Simulation summary

BaGe(SO4)2 (R-3m) | DFT-r2SCAN | average volume per atom: 13.0 Å³ per atom
BaPbTeO6 (P312) | DFT-r2SCAN | distance to the convex hull: 0.0 meV/atom | atomisation energy per atom: 4.33 eV per atom | crystallographic density Dx: 6.29 g/cm³ | formation energy with SOC: -1.612 eV per atom
TiAgB (R3m) | DFT-r2SCAN | stiffness matrix element C11: 306 GPa | stiffness matrix element C12: 67.6 GPa | stiffness matrix element C13: 73.8 GPa | stiffness matrix element C33: 218 GPa | stiffness matrix element C44: 39.9 GPa | stiffness matrix element C14: 2.7 GPa
MgAg3 (P6_3/mmc) | DFT-r2SCAN | avg. Bader charge (Mg): 1.58 e | avg. Bader charge (Ag): -0.53 e
NbAuAl (I4mm) | DFT-r2SCAN | Nb 4d orbital occupancy per atom: 4.4 | barycentre of the filled part of the Nb 4d band referenced to the Fermi energy: -2.36 eV | Au 5d orbital occupancy per atom: 9.6 | barycentre of the filled part of the Au 5d band referenced to the Fermi energy: -5.84 eV | Al 3p orbital occupancy per atom: 2.3 | barycentre of the filled part of the Al 3p band referenced to the Fermi energy: -4.32 eV
Ba2Ru2Ga5 (P4/mmm) | DFT-r2SCAN | avg. Bader charge (Ba): 1.30 e | avg. Bader charge (Ru): -1.08 e | avg. Bader charge (Ga): -0.09 e
Cd(CH4N2S)2(SCN)2·2H2O (P-1) | r2SCAN+rVV10 | B/G ratio: 2.22 | speed of sound (longitudinal): 3.73 km s⁻¹ | vt: 1.98 km s⁻¹ | Debye-averaged speed of sound: 2.21 km s⁻¹ | T_Debye: 291 K | minimal lattice thermal conductivity (k_min): 0.83 W m-1 K-1
Na2CdMoF8 (C2/m) | r2SCAN+U | hole mass along the b-axis: 22 m_0
CaLaMg (P4/nmm) | DFT-r2SCAN | interband part of Im ε(ω) at a photon energy of 3 eV: 6.1 | interband part of Im ε(ω) at a photon energy of 5 eV: 2.6
La4PtTeSe2 (P2/m) | r2SCAN+rVV10 | real part of the dielectric constant at a wavelength of 633 nm: 0.67 | ε2 at 633 nm: 4.0
Y2CoPt3Al4 (P-4m2) | DFT-r2SCAN | plasma frequency: 3.31 eV | RMS Fermi velocity: 3.52 ×10⁵ m/s | ρλ: 17.4 ×10⁻¹⁶ Ω m² | plasma frequency along the direction where it is lowest: 2.59 eV | largest principal plasma frequency: 3.61 eV | best-axis ρλ: 14.3 ×10⁻¹⁶ Ω m²
SrAg5In7 (Imm2) | DFT-r2SCAN | ΔEf: -0.20 eV per atom
Mg3Rh2Ga9 (Immm) | DFT-r2SCAN | ΔEf: -0.33 eV per atom
KBiCdBr6 (P-31c) | r2SCAN+rVV10 | electron mass m* in the basal (ab) plane: 0.92 m_0 | electron mass parallel to the c-axis: 3.2 m_0
Rb2PtI5 (Cmmm) | r2SCAN+rVV10 | ΔEf: -0.94 eV per atom
AgBiTeO6 (P-31c) | DFT-r2SCAN | ΔEf: -0.81 eV per atom